Calculations on monoclinic Sn$_{5}$Cu$_{2}$La$_{4}$ (space group C2/m) with r2SCAN meta-GGA yield an imaginary part of the interband dielectric function at 3 eV of 13 and an imaginary part of the interband dielectric function at 5 eV of 8.7. Calculations on K2Cu3As4O12 (space group C2/m) with r2SCAN meta-GGA yield a hull distance of 0.0 meV/atom, an E$_{coh}$ per atom of 4.16 eV atom⁻¹ and a density of 4.28 g/cm^3. Calculations on monoclinic TiNiLa$_{2}$O$_{6}$ (space group P2$_{1}$/c) with r2SCAN+U yield a net magnetic moment μ of 0.00 Bohr magnetons per atom. With HSE06 hybrid DFT, we obtain for monoclinic Y$_{2}$NdLi$_{3}$Se$_{6}$ (space group C2/m) (remark: 4f levels left out) a theoretical bandgap energy of 2.30 eV. With r2SCAN meta-GGA, we obtain for monoclinic ThLi$_{2}$K$_{2}$O$_{4}$ (space group C2/m) an energy separation between the two highest valence bands of 0.07 eV. With r2SCAN+U, we obtain for trigonal ZrFe$_{2}$Ba$_{3}$O$_{9}$ (space group P-3m1) a bulk modulus B$_{0}$ of 150 GPa. With r2SCAN meta-GGA, we obtain for orthorhombic Mo$_{3}$Ti$_{2}$Si$_{4}$ (space group Pnma) a Drude plasma frequency of 2.27 eV, a square root of the mean-square Fermi velocity of 2.24 ×10⁵ m/s, an interconnect figure of merit ρλ of 23.0 ×10⁻¹⁶ Ω m², a lowest Drude plasma frequency of 1.84 eV, a maximum Drude plasma frequency of 2.75 eV and a resistivity scaling figure of merit ρλ for the best axis of 15.6 ×10⁻¹⁶ Ω m². Calculations on tetragonal La$_{8}$GeSb$_{5}$ (space group I-4) with r2SCAN+rVV10 yield a number of electrons in occupied 4p states per Ge atom of 3.0, an occupied Ge 4p band center relative to the Fermi level of -1.59 eV, a number of electrons in occupied 5s states per Sb atom of 1.5, an occupied Sb 5s band center relative to the Fermi level of -9.28 eV, a number of electrons in occupied 5p states per Sb atom of 3.6 and an occupied Sb 5p band center relative to the Fermi level of -2.56 eV. Calculations on tetragonal MgCa$_{2}$Ge$_{2}$ (space group P4/mbm) with r2SCAN meta-GGA yield a N(E$_{F}$) of 0.40 per eV per atom. With r2SCAN+rVV10, we obtain for orthorhombic Bi$_{3}$PdSr (space group Pmn2$_{1}$) an enthalpy of formation of -0.48 eV atom⁻¹. With r2SCAN meta-GGA, we obtain for cubic TcZnBa$_{2}$O$_{6}$ (space group Fm-3m) an average volume per atom of 13.2 Å^3/atom. Calculations on monoclinic SmO$_{2}$H$_{2}$F (space group P2$_{1}$/m) with r2SCAN meta-GGA (remark: 4f levels left out) yield a theoretical E$_{g}$ (direct) of 5.19 eV.